Computed values

## Cl2 H1 I1 Rb4 [No. 65]
DFT (r2SCAN) results
largest normal-mode wavenumber at the simulation cell's Brillouin-zone center: 508.6 1/cm

## Ag1 Ca1 Se4 Sr1 Y1 [No. 10]
hybrid DFT (HSE06) results
largest normal-mode wavenumber at the simulation cell's Brillouin-zone center: 228.6 1/cm
E_mix (ref. Ca₂YAgSe₄ and Sr₂YAgSe₄, both P2/m): -12.50 meV per atom

## barium hafnium titanium oxide Ba₃HfTi₂O₉ [No. 164]
DFT (r2SCAN) results
largest normal-mode wavenumber at the simulation cell's Brillouin-zone center: 778.1 1/cm

## F2 In1 O6 Se2 Tl1 [No. 6]
SevenNet-l3i5 (machine-learned potential) results
largest normal-mode wavenumber at the simulation cell's Brillouin-zone center: 786.4 1/cm